First-principles data

In11S16 (space group P-4m2) was studied in r²SCAN, where its occupation n_5s per In atom equals 1.0, its occupied In 5s band centre relative to E_F equals -7.70 eV, its occupation n_5p per In atom equals 1.5, its occupation n_3p per S atom equals 4.6 and its occupied S 3p band centre relative to E_F equals -4.24 eV.
Within r²SCAN, ScHf3Mn8 (space group Cm) is found to have an occupation n_3d per Sc atom of 1.9, an occupied Sc 3d band centre relative to E_F of -1.67 eV, an occupation n_5d per Hf atom of 3.2, an occupied Hf 5d band centre relative to E_F of -1.87 eV, an occupation n_3d per Mn atom of 5.7 and an occupied Mn 3d band centre relative to E_F of -2.77 eV.